Task: estimate the PBEsol on r2SCAN geometries result for the model's only Ta atom bonded to four N and one O in the electrode in a stack of amorphous Al2O3 between TaN(001) electrodes with 4.8 more O per nm² (remark: atoms' shifts narrowly missed their lab check; one small model of the interface; the stack has a lower, rebuilt form).
Answer: initial-state contribution to the Ta 4f binding energy shift, referenced to the average over atoms inside the electrode 0.83 eV